Crystal & Symmetry & Case & Theory & E_vac − E_VBM [eV] \\
\hline
RbGaSbH & P3m1, No. 156 & (11-20) face, 4.4 Å film & PBEsol & 4.06 \\
MgZrN2 & I41/amd, No. 141 & (110) face, 7.9 Å film & LDA & 4.06 \\